[HSE06] BST 50/50 (BaSrTi2O6) (Cm): theoretical band gap = 3.71 eV; vs expt.: Ba0.5Sr0.5TiO3 (alloy, Pm-3m): optical gap = 3.05 eV (film, spin-coated at 5500 rpm on Si(100), annealed 850 C, reflectance Tauc plot)
[r²SCAN+rVV10 with independent particles and HSE06's gap] RbTaO2Cl2 (P4/mmm), gap: HSE06, wavelength: 589, thickness: 500: electronic permittivity by independent particles = 3.64
[HSE06] SrBi2O6 (P-31m): theoretical least direct gap = 3.05 eV, density = 6.97 g/cm³, energy above competing phases = 24 meV/atom
[an independent-particle absorption spectrum (r²SCAN+rVV10, shifted to HSE06's gap)] Rb2CuVS4 (Fddd): electronic permittivity by independent particles = 5.29, long-wave birefringence by independent particles = 0.249, long-wave refractive index by independent particles = 2.30, spread of the onset of absorption between polarisations = 0.09 eV, theoretical height of the onset of absorption above the band gap = 0.33 eV
[HSE06] Ba10V6O25 (P-6): theoretical least direct gap = 3.68 eV
[optB86b-vdW] TaMoSe (P4/nmm): volume = 18.3 Å³/atom
[r2SCAN] Mg3NiPd2Sn3 (I-4m2): width of the hyperbolic range of photon energy = 0.00 eV, chroma C* = 31, lightness L* = 84, redness a* = -2, yellowness b* = 31, least plasma energy over polarisations = 5.71 eV
[derived from a calculation of effective masses (r²SCAN on HSE06+D3's structure, without spin-orbit coupling)] LuOI (P4/nmm): mean hole mass within the layers in r2SCAN = 0.46 mₑ
[r²SCAN+D4, averaged at 300 K] Zr2RhIrBi2 (P-4m2): mean hole mass = 0.56 mₑ
[r²SCAN with spin-orbit coupling] RuPb2H6 (Fm-3m): spin splitting at the valence edge in r2SCAN = 0.000 meV, Rashba coefficient of the valence edge in r2SCAN = 0.00 eV Å, spin splitting at the conduction edge in r2SCAN = 0.000 meV, Rashba coefficient of the conduction edge in r2SCAN = 0.00 eV Å, valley splitting of the valence edge in r2SCAN = 0.000 meV
[optB86b-vdW] NaCdSb (Pnma): density = 5.31 g/cm³, energy above competing phases = 8 meV/atom
[PBEsol] LiIr3CuZn (P-6): phonon-limited resistivity at 300 K = 23.3 μΩ cm